Q: What does transition-state theory with Eckart tunneling on PBE0-D3(BJ)//ωB97X-D3(BJ) give for the formation of MoBr₃ and CH₃Br from MoBr₄ and CH₃ via gas-phase abstraction (remark: not checked against measurements)?
A: The log₁₀[k∞(100 °C)/(cm³ molec⁻¹ s⁻¹)] is -13.7, the log₁₀[k∞(200 °C)/(cm³ molec⁻¹ s⁻¹)] is -13.3, the log₁₀[k∞(300 °C)/(cm³ molec⁻¹ s⁻¹)] is -13.1 and the log₁₀[k∞(400 °C)/(cm³ molec⁻¹ s⁻¹)] is -12.9.

Q: What does transition-state theory with Eckart tunneling on r2SCAN-D4//ωB97X-D3(BJ) give for the vapor-phase conversion of RhF₆ and AlCl₃ into RhClF₅ and AlCl₂F by exchange of ligands (remark: not checked against measurements; in ωB97M-V at 300 °C it's limited by collisions, so only an upper bound; a lower saddle may exist; overstated, as the saddle lies below the reactants; the pair may be trapped as a complex)?
A: The log₁₀[k∞(100 °C)/(cm³ molec⁻¹ s⁻¹)] is -9.6, the log₁₀[k∞(200 °C)/(cm³ molec⁻¹ s⁻¹)] is -9.6, the log₁₀[k∞(300 °C)/(cm³ molec⁻¹ s⁻¹)] is -9.5 and the log₁₀[k∞(400 °C)/(cm³ molec⁻¹ s⁻¹)] is -9.5.

Q: What does transition-state theory with Eckart tunneling on r2SCAN-D4//ωB97X-D3(BJ) give for the gas-phase oxidative addition Ru(Me-amd)2(CO) + NH3 → RuH(Me-amd)2(NH2)(CO) (Me-amd: N,N'-dimethylacetamidinate) (remark: the same calculation in ωB97M-V missed its lab check on rates; may be far slower at low pressure)?
A: The log₁₀[k∞(100 °C)/(cm³ molec⁻¹ s⁻¹)] is -23.9, the log₁₀[k∞(200 °C)/(cm³ molec⁻¹ s⁻¹)] is -21.8, the log₁₀[k∞(300 °C)/(cm³ molec⁻¹ s⁻¹)] is -20.4 and the log₁₀[k∞(400 °C)/(cm³ molec⁻¹ s⁻¹)] is -19.3.

Task: estimate the transition-state theory with Eckart tunneling on PW6B95-D3(BJ)//ωB97X-D3(BJ) result for the gas-phase reaction WCl5 + Si(OH)(NH2)3 → W(OSi(NH2)3)Cl4 + HCl (second reactant: a molecular model of a silanol on nitride; surface modeled: silicon nitride) (remark: not checked against measurements; overstated, as the saddle lies below the reactants; strong spin-orbit coupling is left out).
Answer: log₁₀[k∞(100 °C)/(cm³ molec⁻¹ s⁻¹)] -12.2, log₁₀[k∞(200 °C)/(cm³ molec⁻¹ s⁻¹)] -12.8, log₁₀[k∞(300 °C)/(cm³ molec⁻¹ s⁻¹)] -13.2 and log₁₀[k∞(400 °C)/(cm³ molec⁻¹ s⁻¹)] -13.5

Task: estimate the transition-state theory with Eckart tunneling on ωB97M-V//ωB97X-D3(BJ) result for the gas-phase reaction WF6 + cyclo[CH2SiH2CH2SiH2] → W(CH2SiH2CH2SiH2F)F5 (second reactant: a molecular model of a carbosilane ring of two Si; surface modeled: a low-k organosilicate) (remark: not checked against measurements).
Answer: log₁₀[k∞(100 °C)/(cm³ molec⁻¹ s⁻¹)] -35.6, log₁₀[k∞(200 °C)/(cm³ molec⁻¹ s⁻¹)] -31.2, log₁₀[k∞(300 °C)/(cm³ molec⁻¹ s⁻¹)] -28.4 and log₁₀[k∞(400 °C)/(cm³ molec⁻¹ s⁻¹)] -26.4

Q: What does transition-state theory with Eckart tunneling on ωB97M-V//ωB97X-D3(BJ) give for the gas-phase reaction HCl + cyclo[CH2SiH2CH2SiH2] → CH3SiH2CH2SiH2Cl (second reactant: a molecular model of a carbosilane ring of two Si; surface modeled: a low-k organosilicate) (remark: not checked against measurements)?
A: The log₁₀[k∞(100 °C)/(cm³ molec⁻¹ s⁻¹)] is -28.7, the log₁₀[k∞(200 °C)/(cm³ molec⁻¹ s⁻¹)] is -25.3, the log₁₀[k∞(300 °C)/(cm³ molec⁻¹ s⁻¹)] is -23.0 and the log₁₀[k∞(400 °C)/(cm³ molec⁻¹ s⁻¹)] is -21.4.

Task: estimate the transition-state theory with Eckart tunneling on PW6B95-D3(BJ)//ωB97X-D3(BJ) result for the vapor-phase conversion of SiH(CH₃)₃ and Si₂H₆ into SiH₂(CH₃)₂ and CH₃SiH₂SiH₃ by exchange of ligands (remark: not checked against measurements).
Answer: log₁₀[k∞(100 °C)/(cm³ molec⁻¹ s⁻¹)] -53.9, log₁₀[k∞(200 °C)/(cm³ molec⁻¹ s⁻¹)] -45.7, log₁₀[k∞(300 °C)/(cm³ molec⁻¹ s⁻¹)] -40.3 and log₁₀[k∞(400 °C)/(cm³ molec⁻¹ s⁻¹)] -36.5

Q: What does transition-state theory with Eckart tunneling on PBE0-D3(BJ)//ωB97X-D3(BJ) give for the vapor-phase conversion of Rh(CH₂CHCH₂)₃ and BH₃ into RhH(CH₂CHCH₂)₂ and BH₂CH₂CHCH₂ by exchange of ligands (remark: not checked against measurements; a lower saddle may exist; overstated, as the saddle lies below the reactants)?
A: The log₁₀[k∞(100 °C)/(cm³ molec⁻¹ s⁻¹)] is -14.7, the log₁₀[k∞(200 °C)/(cm³ molec⁻¹ s⁻¹)] is -14.6, the log₁₀[k∞(300 °C)/(cm³ molec⁻¹ s⁻¹)] is -14.5 and the log₁₀[k∞(400 °C)/(cm³ molec⁻¹ s⁻¹)] is -14.4.

Q: What does transition-state theory with Eckart tunneling on PW6B95-D3(BJ)//ωB97X-D3(BJ) give for the gas-phase oxidative addition of H₂ to IrCl₃ to form IrH₂Cl₃ (remark: the same calculation in ωB97M-V missed its lab check on rates; a lower saddle may exist; needs a change of spin, so may be far slower; overstated, as the saddle lies below the reactants; may be far slower at low pressure; strong spin-orbit coupling is left out)?
A: The log10(k∞/cm³ molecule⁻¹ s⁻¹) at 100 °C on the triplet surface is -10.6, the log10(k∞/cm³ molecule⁻¹ s⁻¹) at 200 °C on the triplet surface is -10.7, the log10(k∞/cm³ molecule⁻¹ s⁻¹) at 300 °C on the triplet surface is -10.8 and the log10(k∞/cm³ molecule⁻¹ s⁻¹) at 400 °C on the triplet surface is -10.8.

Q: What does transition-state theory with Eckart tunneling on PBE0-D3(BJ)//ωB97X-D3(BJ) give for the gas-phase oxidative addition Co(CO)2(NO) + HCl → CoHCl(CO)2(NO) (remark: the same calculation in ωB97M-V missed its lab check on rates; spin-contaminated; may be far slower at low pressure)?
A: The log₁₀[k∞(100 °C)/(cm³ molec⁻¹ s⁻¹)] is -15.7, the log₁₀[k∞(200 °C)/(cm³ molec⁻¹ s⁻¹)] is -15.2, the log₁₀[k∞(300 °C)/(cm³ molec⁻¹ s⁻¹)] is -14.8 and the log₁₀[k∞(400 °C)/(cm³ molec⁻¹ s⁻¹)] is -14.5.

Task: estimate the transition-state theory with Eckart tunneling on PBE0-D3(BJ)//ωB97X-D3(BJ) result for the gas-phase reaction Hf(CH3)2Cp2 + SiH(NH2)3 → HfH(CH3)Cp2 + Si(CH3)(NH2)3 (second reactant: a molecular model of a hydride on nitride; surface modeled: silicon nitride) (remark: not checked against measurements).
Answer: log₁₀[k∞(100 °C)/(cm³ molec⁻¹ s⁻¹)] -26.7, log₁₀[k∞(200 °C)/(cm³ molec⁻¹ s⁻¹)] -24.7, log₁₀[k∞(300 °C)/(cm³ molec⁻¹ s⁻¹)] -23.4 and log₁₀[k∞(400 °C)/(cm³ molec⁻¹ s⁻¹)] -22.5

Task: estimate the transition-state theory with Eckart tunneling on r2SCAN-D4//ωB97X-D3(BJ) result for the gas-phase silylation Si(CH3)3(N(CH3)2) + SiH4 → CH3N(CH3)Si(CH3)2SiH3 + CH4 (remark: not checked against measurements).
Answer: log₁₀[k∞(100 °C)/(cm³ molec⁻¹ s⁻¹)] -53.3, log₁₀[k∞(200 °C)/(cm³ molec⁻¹ s⁻¹)] -45.0, log₁₀[k∞(300 °C)/(cm³ molec⁻¹ s⁻¹)] -39.5 and log₁₀[k∞(400 °C)/(cm³ molec⁻¹ s⁻¹)] -35.6

Q: What does transition-state theory with Eckart tunneling on PBE0-D3(BJ)//ωB97X-D3(BJ) give for vapor-phase H₂ addition to MoOF₄ producing MoH(OH)F₄ (remark: not checked against measurements; may be far slower at low pressure)?
A: The log₁₀[k∞(100 °C)/(cm³ molec⁻¹ s⁻¹)] is -41.1, the log₁₀[k∞(200 °C)/(cm³ molec⁻¹ s⁻¹)] is -35.0, the log₁₀[k∞(300 °C)/(cm³ molec⁻¹ s⁻¹)] is -31.0 and the log₁₀[k∞(400 °C)/(cm³ molec⁻¹ s⁻¹)] is -28.1.

Task: estimate the transition-state theory with Eckart tunneling on PW6B95-D3(BJ)//ωB97X-D3(BJ) result for the gas-phase oxidative addition of SiH₄ to CoCl₂ to form CoH(SiH₃)Cl₂ (remark: the same calculation in ωB97M-V missed its lab check on rates; a lower saddle may exist; part of the path wasn't followed, so the barrier may be higher; needs a change of spin, so may be far slower; may be far slower at low pressure; a path in another spin may be far faster).
Answer: log10 of the rate constant in cm³ molecule⁻¹ s⁻¹ (100 °C, sextet path, high-pressure limit) -64.6, log10 of the rate constant in cm³ molecule⁻¹ s⁻¹ (200 °C, sextet path, high-pressure limit) -53.4, log10 of the rate constant in cm³ molecule⁻¹ s⁻¹ (300 °C, sextet path, high-pressure limit) -45.9 and log10 of the rate constant in cm³ molecule⁻¹ s⁻¹ (400 °C, sextet path, high-pressure limit) -40.7

Task: estimate the transition-state theory with Eckart tunneling on ωB97M-V//ωB97X-D3(BJ) result for the gas-phase protolysis Si(CH3)3(N(CH3)2) + HI → SiI(CH3)2(N(CH3)2) + CH4 (remark: this method missed its lab check on rates).
Answer: log₁₀[k∞(100 °C)/(cm³ molec⁻¹ s⁻¹)] -29.5, log₁₀[k∞(200 °C)/(cm³ molec⁻¹ s⁻¹)] -26.3, log₁₀[k∞(300 °C)/(cm³ molec⁻¹ s⁻¹)] -24.2 and log₁₀[k∞(400 °C)/(cm³ molec⁻¹ s⁻¹)] -22.6

Task: estimate the transition-state theory with Eckart tunneling on r2SCAN-D4//ωB97X-D3(BJ) result for the reaction Si(OCH₃)₄(g) + Si₂H₆(g) → CH₃OSi(OCH₃)(SiH₃)OCH₃(g) + SiH₃OCH₃(g) (remark: not checked against measurements).
Answer: log₁₀[k∞(100 °C)/(cm³ molec⁻¹ s⁻¹)] -40.8, log₁₀[k∞(200 °C)/(cm³ molec⁻¹ s⁻¹)] -35.4, log₁₀[k∞(300 °C)/(cm³ molec⁻¹ s⁻¹)] -31.8 and log₁₀[k∞(400 °C)/(cm³ molec⁻¹ s⁻¹)] -29.3